DFT results

Compound  Space group  Functional  Electron mass (in the ab plane) [m_e]  Electron mass (along c) [m_e]
tetragonal CdCoNa$_{2}$O$_{4}$  I$\bar{4}$, #82  r2SCAN+U  15  18
tetragonal AgNaSe  P4/nmm, #129  r²SCAN  0.12  0.18